Calculated properties

When the initial uptake of Mo(C6H6)2 with no inhibitor on clean cobalt (0001) versus OH-terminated amorphous SiO2 (4.1 OH/nm²) (gas-phase precursor at a pressure of 10 Pa) is calculated with transition-state theory on rev-vdW-DF2//r²SCAN+rVV10 (no better than guessing on published processes) (remark: this method missed its lab check on sticking probabilities; first steps on ideal surfaces, not a film's selectivity; one patch of a glass that a learned potential made; the limits are for a further step that takes 1 s or no time; the slab has a lower form; this approach missed its lab check on selectivity; uptake on Co(0001) may be too high; uptake on SiO2 may be too low), the lower estimate of log10 of the relative uptake rate, Co(0001) vs. SiO2, at T = 150 °C is 4.5, the lower estimate of log10 of the relative uptake rate, Co(0001) vs. SiO2, at T = 250 °C is 4.5, the lower estimate of log10 of the relative uptake rate, Co(0001) vs. SiO2, at T = 350 °C is 4.4, the upper limit of log10 of the uptake rate on Co(0001) over that on SiO2 at 150 °C is 7.9, the upper limit of log10 of the uptake rate on Co(0001) over that on SiO2 at 250 °C is 9.8 and the upper limit of log10 of the uptake rate on Co(0001) over that on SiO2 at 350 °C is 11.1.